First-principles data

Formula	Case	Method	Remark	Result
N_O close to the interface of the a-SiO₂/a-InGaZnO₄ heterostructure, model no. 2	6.4 Å deep in a-InGaZnO₄, measured from interface 1	HISS	one site in one model; a metastable level in HSE06; the same calculation in HSE06 missed its lab check	0/-1 CTL referenced to the VBM of amorphous InGaZnO₄ 1.81 eV
vacant O site near the boundary between non-crystalline Al₂O₃ and non-crystalline InGaZnO₄	2.4 Å deep in a-InGaZnO₄, measured from interface 1	HISS	one site in one model; one charge is only metastable; the glass itself may hold the carrier; a nearby site is lower; a lower state of another sort isn't counted; a lower structure may be missing; the same calculation in HSE06 missed its lab check	+2/+1 CTL referenced to the VBM of amorphous InGaZnO₄ 3.58 eV
an O vacancy near the interface of amorphous HfO2 on amorphous InGaZnO4	4.1 Å into the amorphous InGaZnO4 from interface 2, at a site bonded to 1 Ga + 3 In	HISS	one site in one model; one charge is only metastable; the glass itself may hold the carrier; the defect moves or rebonds away from this site; a nearby site is lower; a lower state of another sort isn't counted; a lower structure may be missing; the same calculation in HSE06 missed its lab check	+2/+1 CTL referenced to the VBM of amorphous InGaZnO₄ 4.20 eV; +2/0 CTL referenced to the VBM of amorphous InGaZnO₄ 3.69 eV